Zn3BeO4 (I-42m), (102) surface / r²SCAN / E_surf: 1.18 J m-2
Ti2TaC2 (C2/c), dilute Ge solute / r²SCAN / dissolution energy of germanium: 1.93 eV / ΔH_sol(Ge) at saturation: 3.72 eV / Ge impurity relaxation volume Ω_rel: 12.5 Å³